DFT results

crystal  symmetry  case  method  remark  top zone-centre optical mode [cm-1]
PtHgF6  R-3  -  LDA+U  without LO-TO splitting  606
Pd3Sn  Pmmn  -  PET-MAD-S 1.6 (machine-learned potential)  without LO-TO splitting  196
ordered In0.25Ga0.75Sb  Cm  -  DFT-PBEsol  without LO-TO splitting  215
WV2S2Se4  Cm  -  r2SCAN+D3(BJ)  without LO-TO splitting  401
HfSnO4  C2/c  ε_biax = +1.5% in the (100) plane  DFT (r2SCAN)  without LO-TO splitting  716
ZrNbGe2Sb2  P4mm  -  rev-vdW-DF2  without LO-TO splitting  230
In2GaAlP4  Cm  -2.4% biaxial strain in the (100) plane  DFT (r2SCAN)  without LO-TO splitting  435
MgYCu2Si2  P-3m1  -  DFT-PBEsol  without LO-TO splitting  335
α-O  C2/m  at 1.5 GPa  MACE-MPA-0+D3(BJ) (machine-learned potential)  without LO-TO splitting  1503
Ba4SbTe2I  I4/mmm  -  DFT-PBEsol  without LO-TO splitting  120
Ga2Te5 (digallium pentatelluride)  I4/m  -  DFT-PBEsol  without LO-TO splitting  231
CoPdNi2  R3m  ε_biax = -1.2% in the (0001) plane  PET-OMat-S (machine-learned potential)  without LO-TO splitting  296